matlockite-type PbBrF; r²SCAN; mean on site force constant (Pb): 63 N/m; mean on site force constant (Br): 42 N/m; mean on site force constant (F): 48 N/m
ZrScCuS4 (space group Imma, #74), calculated at 600 K; r²SCAN; cubic forces at classical thermal displacements percent of harmonic: 28; four phonon percent of heat carrying phonons scattering: 14; tunnelling percent of conductivity: 12